DFT results

compound & symmetry & system & theory & ionization energy [eV] \\
\hline
Al5As3Sb2 & Cm & (010) face, 8.3 Å film & r2SCAN & 5.37 \\
Sr2PtH6 & Cmce & (110) face, 7.7 Å film & TASK & 3.89 \\